Simulation summary

| Compound | Space group | Method | Hyperbolic window width [eV] | ⟨ε2^inter⟩ (800–2500 nm) |
|---|---|---|---|---|
| Ba₂Pt₂In | Immm | DFT (r2SCAN) | 0.00 | 25 |
| BaAg2Zn3 | C2/m | DFT (r2SCAN) | 0.00 | 46 |
| La₃Ir₄Ga₂ | C2/m | DFT (r2SCAN) | 0.00 | 35 |
| Ba₄Zn₃In | I4/mmm | DFT (r2SCAN) | 0.00 | 27 |
| ZrTi2Pd | P4/mmm | DFT (r2SCAN) | 0.00 | 54 |
| La₄Ni₂Cu₅ | P2/m | DFT (r2SCAN) | 0.00 | 40 |
| HfTi₂Ta | P4/mmm | DFT (r2SCAN) | 0.00 | 44 |
| Ca3Mg3In2Ga | P-62m | DFT (r2SCAN) | 0.00 | 28 |